Calculated properties

PBEsol (partly with r2SCAN force constants) + T-matrix and Boltzmann transport gives Si-site Bi (Bi$_{Si}$) in 3C-silicon carbide (F$\bar{4}$3m) (charge +1, no free-carrier scattering, 1e20 defects/cm³) (remark: the same calculation in r2SCAN missed its lab check on dopants that give free carriers; the defect's scattering is probably a little low; from a small supercell, whose images affect the defect strongly) a lattice thermal conductivity κ$_L$ at 200 K of 190 W/m·K, a lattice thermal conductivity κ$_L$ at 400 K of 135 W/m·K and a lattice thermal conductivity κ$_L$ at 600 K of 102 W/m·K.
r2SCAN + T-matrix and Boltzmann transport predicts that Zn-site Y (Y$_{Zn}$) in indium gallium zinc oxide (R3m) (ordered model, charge +1, no free-carrier scattering, 1e20 defects/cm³, averaged over directions) (remark: this method missed its lab check on dopants that give free carriers; the defect's scattering is probably a little low; the real, disordered material conducts heat much less well) has a lattice thermal conductivity κ$_L$ at 200 K of 32.5 W/m·K, a lattice thermal conductivity κ$_L$ at 400 K of 14.8 W/m·K and a lattice thermal conductivity κ$_L$ at 600 K of 9.75 W/m·K.